Simulation summary

monoclinic HfO2 [P21/c, No. 14], tantalum at an interstitial site (Ta_i), μ_tot(q = +4) = 1 μB, μ_tot(q = +3) = 0 μB / HSE (remark: the spin is unsure; an unsure charge correction; such values missed their lab check) / relaxation energy (charge +4, from the geometry of charge +3): 0.79 eV / Huang Rhys factor (charge +4, from the geometry of charge +3): 18 / effective phonon energy (charge +4, along the +4/+3 configuration coordinate): 36 meV / relaxation energy (charge +3, from the geometry of charge +4): 0.77 eV / Huang Rhys factor (charge +3, from the geometry of charge +4): 18 / effective phonon energy (charge +3, along the +4/+3 configuration coordinate): 34 meV
amorphous InGaZnO4 (cooled at 3 K/ps), Zn atom (bonded to 4 O at 1.86 to 2.05 Å), defect-free, quenched sample 7 / r2SCAN with semicore states (remark: such values missed their lab check; a learned potential made the glass) / quadrupole coupling C_Q of ⁶⁷Zn: -22.6 MHz
one added water molecule (whole or as two hydroxyls) in amorphous Ga-Zn oxide (Ga:Zn = 5:1), at a site beside a void where it rests at charge 0 as two hydroxyls, with O bonded to Ga at 1.97 Å, Ga at 2.08 Å, Ga at 2.11 Å, and O bonded to Ga at 1.86 Å, Ga at 2.15 Å / HSE (remark: a learned potential made the glass; not checked against measurements, and a related check on crystals missed; one site in one model) / energy as two hydroxyls less that as the whole molecule: -0.17 eV
gaseous CH3CF2⁻, singlet, anion of: 1,1-difluoroethyl radical / ωB97X-D3(BJ) / C-F bond length: 1.459 Å / C-C distance: 1.527 Å / shortest C-H bond length: 1.095 Å / longest C-H bond length: 1.106 Å
pristine Ru(0001), reaction Hf(NMe2)4 → C8H23HfN4* + H* (by C-H scission; Hf(NMe2)4 = tetrakis(dimethylamido)hafnium) at a full inhibitor layer of trimethoxy(propyl)silane (bound by Si(nPr)(OMe)3 → SiC6H15O3* + ½ H2; 1.9 per nm²), less one molecule per cell,, 1.57 nm² periodic slab model / r2SCAN+rVV10 (remark: not checked against measurements; an unconfirmed saddle) / transition-state energy (relative to the separated reactants): -1.77 eV / activation barrier (from the adsorbed state): 0.28 eV / shift of the transition-state energy by the inhibitor (inhibited less uninhibited surface, each at its best site): 1.80 eV
hydroxylated α-cristobalite SiO2(101) (4.9 single silanols/nm²) after adsorption of 4.9 HF/nm², reaction HF(g) → HF(surface, split or whole), in-plane supercell area: 1.63 nm2 / HSE06//r2SCAN+rVV10 (remark: not checked against measurements) / mean reaction energy (from zero up to this coverage): -0.75 eV / mean reaction energy (from 3.7 per nm² up to this coverage): -0.59 eV
F_i in a-In-Ga-Zn-O (In:Ga:Zn = 2:1:2), site of a threefold-coordinated fluoride anion at charge -1, F bound to Ga at 1.95 Å and Zn at 1.95 and 2.25 Å, E_F at the bottom of the conduction band, with respect to ½F2 / DD-PBE0 (remark: a learned potential made the glass; not checked against measurements; one site in one model; includes a lasting rearrangement of the glass) / formation energy (charge -1): -2.89 eV
Si(100)-2×1:H, with a single H on every dimer atom, reaction Si3H8 → SiH(SiH3)2* + H* (opening one of the surface's Si-Si bonds), 1.18 nm² supercell, gas pressure 10 Pa / transition-state theory on rev-vdW-DF2//r2SCAN+rVV10 (remark: this method missed its lab check on sticking probabilities; with estimated vibrations) / log10 of the rate constant of the reaction from the adsorbed state in s⁻¹ (250 °C): -7.3
alpha-Al2O3 [R-3c], Cu on Al's site, charge 0, spin 1, about C3 symmetry, nucleus: O with 4 Al at 1.86 to 1.97 Å, 4.66 Å from the atom with the most spin, mean of 3 alike / HSE / isotropic ¹⁷O hyperfine coupling a: -1.04 MHz / axial ¹⁷O hyperfine coupling b (A∥ = a + 2b): -0.79 MHz / quadrupole coupling eQVzz/h of ¹⁷O: 2.37 MHz / field-gradient asymmetry η: 0.51 / net spin on the atom (in its Voronoi cell): 0.008 electrons / net p spin on the atom (in its PAW sphere): 0.007 electrons
gas-phase reaction TaF5 + SiH4 → TaHF4 + SiH3F / PBE0-D3(BJ) (remark: not checked against measurements) / reaction enthalpy at 298 K: 52.4 kJ/mol / reaction entropy at 298 K and 1 bar: 24 J/(mol K)
FeSi-type RuSi [P213], H on Si's site / r2SCAN with HSE06 band edges (remark: a charge may not be stable; a further charge may be stable; this method missed its lab check) / lowest stable charge: -3 e
elementary step HCOOH* → HCO* + OH* on Mo(110) at an Br precoverage of 5.3 nm⁻², periodic surface cell of 1.12 square nanometres / rev-vdW-DF2 (remark: the layer rearranges into a higher form than its reference, and a lower one may exist) / C-O distance in the transition state (breaking bond): 1.87 Å / magnitude of the transition state's imaginary frequency (rigid slab): 364 cm-1 / net Bader charge on the adsorbate in the transition state: -1.18 e / zero-point correction to the forward barrier: -0.07 eV